low-density a-InGaZnO$_4$ model with ρ = 4.75 g·cm⁻³, Zn atom (neighbours O at 1.97, 2.03, 2.06 and 2.16 Å; H at 1.71 Å; nearest metal In at 2.99 Å; 1.71 Å from the defect) at interstitial H (charge -1; as H on metal; nearest metals Zn at 1.7 Å, In at 1.8 Å, Zn at 2.9 Å, In at 3.2 Å and Ga at 3.3 Å) by HSE06 on r2SCAN geometries (remark: such values missed their lab check; a learned potential made the glass; usually not the lowest form at this charge; the sign means little, as η is near 1) → quadrupole coupling C_Q of ⁶⁷Zn -14.9 MHz, field-gradient asymmetry η 0.94
a-InGaZnO (In:Ga:Zn = 2:1:3), Zn atom (bonded to 4 O; to 5 O without the defect; 2.11 Å from the defect) at an O vacancy (charge +2; the missing O was bonded to 1 In, 1 Ga and 2 Zn; nearest metals Zn at 2.1 Å, Zn at 2.1 Å, In at 2.4 Å, Ga at 2.6 Å and In at 3.0 Å) by HSE06 on r2SCAN geometries (remark: such values missed their lab check; a learned potential made the glass) → quadrupole coupling C_Q of ⁶⁷Zn -26.5 MHz
a-InGaZnO (In:Ga:Zn = 1:3:2), Zn atom (bonded to 5 O; to 6 O without the defect; 3.64 Å from the defect) at interstitial H (charge -1; as a hydroxyl; nearest metals Zn at 2.3 Å, Ga at 2.4 Å, Ga at 2.4 Å, In at 2.8 Å and In at 3.2 Å) by LAK on r2SCAN geometries (remark: such values missed their lab check; a learned potential made the glass; metals trap two of the electrons, and in HSE06 such forms are almost never as stable as charge +1; includes a lasting rearrangement of the glass) → quadrupole coupling C_Q of ⁶⁷Zn 21.8 MHz
a-InGaZnO (In:Ga:Zn = 1:1:2), Zn atom (bonded to 5 O; 3.87 Å from the defect) at interstitial H (charge -1; as a hydroxyl; nearest metals Zn at 2.3 Å, Zn at 2.3 Å, Ga at 2.5 Å, Ga at 2.8 Å and In at 3.0 Å) by LAK on r2SCAN geometries (remark: such values missed their lab check; a learned potential made the glass; metals trap two of the electrons, and in HSE06 such forms are almost never as stable as charge +1; the sign means little, as η is near 1) → quadrupole coupling C_Q of ⁶⁷Zn 17.5 MHz
amorphous In-Ga-Zn oxide (In:Ga:Zn = 1:1:4), Zn atom (bonded to 4 O; 2.23 Å from the defect) at interstitial H (charge -1; as a hydroxyl; nearest metals Zn at 2.2 Å, Zn at 2.7 Å, In at 2.7 Å, Zn at 2.7 Å and Zn at 2.8 Å) by DFT (r2SCAN) (remark: such values missed their lab check; a learned potential made the glass; it may ionize in a larger cell; metals trap two of the electrons, and in HSE06 such forms are almost never as stable as charge +1) → quadrupole coupling C_Q of ⁶⁷Zn 34.2 MHz, field-gradient asymmetry η 0.54
amorphous Ga-Zn oxide (Ga:Zn = 1:5), Zn atom (bonded to 4 O; 3.12 Å from the defect) at interstitial H (charge -1; as a hydroxyl; nearest metals Zn at 2.4 Å, Zn at 2.4 Å, Zn at 2.6 Å, Zn at 2.6 Å and Zn at 2.7 Å) by HSE06 on r2SCAN geometries (remark: such values missed their lab check; a learned potential made the glass; metals trap two of the electrons, and in HSE06 such forms are almost never as stable as charge +1; includes a lasting rearrangement of the glass) → quadrupole coupling C_Q of ⁶⁷Zn 24.2 MHz